Calculated properties

Within r2SCAN, W at the (21-31) twin interface of hcp Ru (one solute atom per 0.93 nm²) (remark: not checked against measurements; the host has moments that may be an artifact) is found to have a FS segregation energy with the solute staying at the site exposed by cleavage, substitutional site in bulk Ru as zero (negative = bound) of 0.28 eV.